Simulation summary

Compound & Symmetry & System & Method & Remark & Result \\
\hline
CaPtGe$_{2}$ & #166 & - & r2SCAN+rVV10 & - & mean atomic volume 20.0 Å³/atom \\
RuPb$_{2}$ & #123 & - & PBEsol & - & ΔE$_{f}$ 0.29 eV atom⁻¹ \\
LaO$_{3}$ & #63 & - & SCAN & - & density of states within about 0.2 eV of the Fermi energy 0.203 states/eV per atom \\
PbSi$_{4}$C$_{5}$ & #8 & - & r2SCAN & - & directional harmonic mean hole mass ⟨1/m$_{h}$*⟩⁻¹ 0.609 m_e \\
MgHgGe$_{2}$P$_{4}$ & #82 & uniaxially strained by +2.4% along [001] & PBEsol+D3 & - & mean atomic volume 21.7 Å³/atom \\
Gd6As2P3Te & C2/m & - & PBEsol & - & longitudinal sound velocity v$_{l}$ (polycrystalline) 4.469 km/s; polycrystalline transverse sound velocity 2.644 km/s; θ$_{D}$^el 301.5 K \\
Ti$_{3}$Fe$_{2}$Pt & #123 & - & EAM (force field) & doubtful: it relaxed to a cell whose proportions differ from the given one's by over 8% & mean atomic volume 14.7 Å³/atom \\
C$_{6}$H$_{8}$As$_{8}$S$_{8}$ & #12 & under 3 GPa pressure & r2SCAN+D3(BJ) & doubtful: the cells may differ in a second way, such as a distortion that only some of them made, so their differences needn't come from the stated change & density of states within about 0.4 eV of the Fermi energy 0.268 states/eV per atom \\